Computed values

Task: estimate the DFT (r2SCAN) result for orthorhombic BaCa14Mg(100) in Amm2 (outermost layer Ca, subsurface 2 Ca, Ca and 4 Ca).
Answer: work function Φ 3.03 eV

Task: estimate the r2SCAN with HSE06 band edges result for Sr on Y's site in SrY2O4 in Fd-3m (remark: further charges may be stable).
Answer: number of singly occupied orbitals in the 0 charge state 1 and number of singly occupied orbitals in the -1 charge state 0.00